Simulation summary

one CH4 molecule on free-standing monolayer h-BN with a triangular nine-atom hole (six B and three N) whose 9 rim atoms each carry one H, physisorbed; HSE06-D3(BJ) on r2SCAN+rVV10 geometries; calculated HOMO–LUMO gap at the Γ point in a periodic sheet of 96 atoms: 5.34 eV